{"compound": "diamond(100)-(2×1), with one H on each dimer atom, after replacing 15.8 H per nm² by Br", "system": "surface unit cell of 1.01 nm²", "method": "r2SCAN+rVV10", "remark": "a rebuilt layer, which a real surface needn't reach", "average Bader charge on added Br atoms coordinated to 1 C [e]": -0.04, "mean Br-C bond length for added Br bonded to 1 C [angstrom]": 1.946}
{"compound": "fluorinated hexagonal La₂O₃(0001) model with F, restructured, at a HF coverage of 6.7 per nm²", "system": "surface unit cell of 1.20 nm²", "method": "r2SCAN+rVV10", "remark": "a rebuilt layer, which a real surface needn't reach", "average Bader charge on added F atoms coordinated to 2 La [e]": -0.81, "mean F-La bond length for added F bonded to 2 La [angstrom]": 2.420}
{"compound": "GaN(0001) with 75% of the surface Ga atoms terminated by OH and 25% by H₂O, after adsorption of 1.0 HF/nm²", "system": "surface unit cell of 1.05 nm²", "method": "r2SCAN+rVV10", "remark": "a rebuilt layer, which a real surface needn't reach; the polar slab has an unscreened field; the starting surface has a lower form", "average Bader charge on added H atoms coordinated to 1 N [e]": 0.38, "mean H-N bond length for added H bonded to 1 N [angstrom]": 1.021}
{"compound": "Cl-covered buckled-dimer Si₀.₅Ge₀.₅(100)-p(2×2) (1.6 Cl per nm², starting from the bare surface)", "system": "surface unit cell of 1.23 nm²", "method": "r2SCAN+rVV10", "remark": "one random arrangement of the alloy", "average Bader charge on added Cl atoms coordinated to 1 Si [e]": -0.78, "mean Cl-Si bond length for added Cl bonded to 1 Si [angstrom]": 2.083}
{"compound": "clean Al(100) surface after uptake of 6.3 N atoms/nm²", "system": "surface unit cell of 1.27 nm²", "method": "r2SCAN+rVV10", "remark": "a rebuilt layer, which a real surface needn't reach", "average Bader charge on added N atoms coordinated to 3 Al [e]": -2.44, "mean N-Al bond length for added N bonded to 3 Al [angstrom]": 1.828}
{"compound": "H-adsorbed GaAs(110) (θ = 13.3 H/nm², initially adsorbate-free surface)", "system": "surface unit cell of 1.35 nm²", "method": "r2SCAN+rVV10", "remark": "a rebuilt layer, which a real surface needn't reach", "average Bader charge on added H atoms coordinated to 1 Ga [e]": -0.37, "mean H-Ga bond length for added H bonded to 1 Ga [angstrom]": 1.554}
{"compound": "clean (001) surface of anatase TiO₂ with 3.1 O nm⁻² exchanged for F at a ratio of 2 F per O", "system": "surface unit cell of 1.28 nm²", "method": "r2SCAN+rVV10", "remark": "the starting surface has a lower form", "average Bader charge on added F atoms coordinated to 1 Ti [e]": -0.59, "mean F-Ti bond length for added F bonded to 1 Ti [angstrom]": 1.751}
{"compound": "I-adsorbed TiN(100) (θ = 8.4 I/nm², initially adsorbate-free surface)", "system": "surface unit cell of 0.71 nm²", "method": "r2SCAN+rVV10", "average Bader charge on added I atoms coordinated to 1 Ti [e]": -0.27, "mean I-Ti bond length for added I bonded to 1 Ti [angstrom]": 2.895}